{"compound": "C14H26Cu2N4O10", "space_group": "P-1", "method": "hybrid DFT (HSE06)", "calculated least direct gap [eV]": 3.63}
{"compound": "Ge2Ni2Sr", "space_group": "P4/nmm", "method": "DFT (r2SCAN)", "states at the Fermi level [per eV per atom]": 0.53}